Computed values

formula	space group	system	functional	remark	result
Al2PAs	R3m	-	PBE	-	direction-averaged hole mass mh (harmonic mean) 0.278 m_0; Hill shear modulus 43.34 GPa; Hill-averaged Young's modulus 108.9 GPa; single-crystal elastic constant C11 140.4 GPa; single-crystal elastic constant C12 46.04 GPa
orthorhombic Ba3Ti2SnO9	Cmmm	sheared by +3.38% between the [010] and [100] axes	PBE	doubtful	direction-averaged hole mass mh (harmonic mean) 1.259 m_0